Simulation summary

When Zn incorporated on the C sublattice in 3C-carborundum [F4̄3m] (charge +4, Zn relaxed off the site, like an interstitial beside a vacancy, no free-carrier scattering) is calculated with HSE06 (partly with r²SCAN force constants) + T-matrix and Boltzmann transport (remark: the same calculation in r2SCAN missed its lab check on dopants that give free carriers; the defect's scattering is probably a little low; may not be converged in the phonon mesh; from a small supercell, whose images affect the defect strongly), the phonon thermal conductivity at room temperature and a defect density of 1 × 10¹⁷ cm⁻³ is 536 W m-1 K-1, the κL at room temperature with 1 × 10¹⁸ defects/cm³ is 503 W m-1 K-1, the κL at room temperature with 1 × 10¹⁹ defects/cm³ is 368 W m-1 K-1 and the lattice thermal conductivity at room temperature for a defect concentration of 1 × 10²⁰ cm⁻³ is 171 W m-1 K-1.